DFT results

| compound | symmetry | system | method | result |
|---|---|---|---|---|
| intermetallic Sr₂IrPtIn₄ | Amm2 | - | r2SCAN | absorption of a small sphere in water (400 to 700 nm) 19 μm²/μm³; absorption of a small sphere in water (700 to 1350 nm) 6.3 μm²/μm³ |
| Ba₂Zn₆Si₃ (barium zinc silicide) | P6̄2m | - | r2SCAN | interband ε2 (3 eV) 19; interband ε2 (5 eV) 6.5 |
| intermetallic Mg₆RhSn₂ | P6̄2m | - | r2SCAN | colour CIELAB (L*) 83; colour CIELAB (a*) 3; colour CIELAB (b*) 2; colour CIELAB (C*) 3 |
| intermetallic BaPt₄In₄ | P4₂/nmc | - | r2SCAN | field gradient Vzz (Ba) -6.50 ×10²¹ V/m²; field gradient's asymmetry (Ba) 0.00; quadrupole coupling size (Ba) 37.1 MHz; highest NQR line (Ba) 18.5 MHz; field gradient Vzz (In) 4.89 ×10²¹ V/m²; field gradient's asymmetry (In) 0.49 |
| TlAg₂AuBr₈ (thallium silver gold bromide) | P1̄ | - | r2SCAN+rVV10 | band centre from the valence band top (filled shells, Au 5d) -4.07 eV; electrons per atom (filled shells, Br 4p) 5.3; band centre from the valence band top (filled shells, Br 4p) -2.09 eV |
| Cl₅K₂P | I4mm | - | r2SCAN+rVV10 | energy above hull 55 meV/atom; cohesive energy 3.02 eV/atom; density 2.20 g/cm³ |
| Rb₂SrSn₂Te₄ (rubidium strontium tin telluride) | C2/m | - | HSE06 | calculated least direct gap 1.11 eV; calculated band gap with spin-orbit coupling 1.01 eV; calculated least direct gap with spin-orbit coupling 1.03 eV |
| intermetallic Zr₆PdAl₂ | P6̄2m | - | r2SCAN | mean Bader basin volume (Zr) 18.9 Å³; mean Bader basin volume (Pd) 25.4 Å³; mean Bader basin volume (Al) 24.6 Å³ |
| PbCdMnCl₆ (lead cadmium manganese chloride) | P3̄1c | - | r2SCAN+U+rVV10 | quadrupole coupling size (Mn) 0.311 MHz; highest NQR line (Mn) 0.093 MHz; field gradient Vzz (Cl) -8.66 ×10²¹ V/m²; field gradient's asymmetry (Cl) 0.43; quadrupole coupling size (Cl) 17.1 MHz; highest NQR line (Cl) 8.80 MHz |
| C₁₀H₁₂N₂O₄Zn | P2/c | - | r2SCAN+rVV10 shifted to the HSE06 gap | refractive index at 589 nm (at 52° from c) 1.56; refractive index at 589 nm (along b) 1.87; refractive index at 589 nm (at 37° from a) 1.88 |
| KNaMnH₉ (potassium sodium manganese hydride) | Pnma | - | r2SCAN | hole mass (along b) 3.3 m_e; hole mass (along a) 6.4 m_e |
| C₈H₄CuN₂O₄ | Pnma | - | r2SCAN+rVV10 | electrons per atom (filled shells, N 2p) 3.2; band centre from the valence band top (filled shells, N 2p) -6.16 eV; electrons per atom (filled shells, H 1s) 0.6; band centre from the valence band top (filled shells, H 1s) -7.33 eV |
| BaAuIn2Sn | I4mm | 119Sn Mössbauer spectrum | r2SCAN | isomer shift against CaSnO3 or SnO2 (Sn) 2.07 mm/s; quadrupole splitting (Sn) 0.20 mm/s; field gradient Vzz (Sn) -2.47 ×10²¹ V/m²; field gradient's asymmetry (Sn) 0.00 |
| BSe₂ | P2₁/c | - | r2SCAN+rVV10 | volume 23.9 Å³/atom |
| Y3IrPdAgIn3 | P-6 | - | r2SCAN | mean Bader basin volume (Y) 15.8 Å³; mean Bader basin volume (Ir) 29.0 Å³; mean Bader basin volume (Pd) 26.9 Å³; mean Bader basin volume (Ag) 22.7 Å³; mean Bader basin volume (In) 24.1 Å³ |
| intermetallic Ti₅VIr₆ | Immm | - | r2SCAN | states at Fermi level with spin-orbit coupling 0.43 per eV per atom; cohesive energy with spin-orbit coupling 6.43 eV/atom |